Simulation summary

Compound; Space group; Method; Bulk modulus [GPa]
CrPSeS3; C2/m, No. 12; r2SCAN+rVV10; 31
Rh2ZnAl; P4/mmm, No. 123; r2SCAN; 207
Sc2InC; P6_3/mmc, No. 194; r2SCAN; 90
calcium silicon nitride; Pbca, No. 61; r2SCAN; 146